{"formula": "I2La", "sg": "I4/mmm, no. 139", "xc": "r2SCAN+rVV10", "average atomic basin volume of lanthanum from Bader analysis [Å3]": 25.0, "average atomic basin volume of iodine from Bader analysis [Å3]": 41.7}
{"formula": "Ca2SiSe4", "sg": "Pnma", "xc": "r2SCAN+rVV10", "hole effective mass along the b axis [m0]": 0.84, "hole effective mass along c [m0]": 1.3, "a-axis hole mass mh,a [m0]": 21}
{"formula": "TiW8", "sg": "I4/mmm, no. 139", "xc": "r²SCAN", "minimum W–W interatomic distance [angstrom]": 2.71, "first-neighbor distance r(Ti–W) [angstrom]": 2.76}
{"formula": "Ag2AuGe", "sg": "C2/c, no. 15", "xc": "r²SCAN", "Im ε_inter at ħω = 3 eV": 7.8, "Im ε_inter at ħω = 5 eV": 5.0}
{"formula": "F6KPt", "sg": "R-3, no. 148", "xc": "r²SCAN", "absorption cross section per particle volume (C_abs/V) for a small sphere immersed in water, 400 to 700 nm [μm²/μm³]": 9.9, "absorption cross section per particle volume (C_abs/V) for a small sphere immersed in water, 700 to 1350 nm [μm²/μm³]": 0.13}
{"formula": "BeCdZr", "sg": "Cmcm, no. 63", "xc": "r²SCAN", "formation enthalpy [eV/atom]": -0.19}
{"formula": "Ga2InSn", "sg": "P4/mmm, no. 123", "case": "tin-119 Mössbauer spectra", "xc": "r²SCAN", "Sn Mössbauer shift δ (w.r.t. CaSnO3 or SnO2) [mm/s]": 2.73, "quadrupole splitting (QS) at the Sn site [mm/s]": 0.25, "principal component of the electric field gradient at the tin site [×10²¹ V/m²]": -3.05, "Sn-site field-gradient asymmetry parameter": 0.00}
{"formula": "Ba2F2O2Pd", "sg": "I4/mmm, no. 139", "xc": "r²SCAN", "Im ε_inter at ħω = 0.5 eV": 0.02, "Im ε_inter at ħω = 0.75 eV": 0.01, "Im ε_inter at ħω = 1 eV": 0.01, "Im ε_inter at ħω = 1.25 eV": 2.6, "Im ε_inter at ħω = 1.5 eV": 1.0, "Im ε_inter at ħω = 2 eV": 0.35}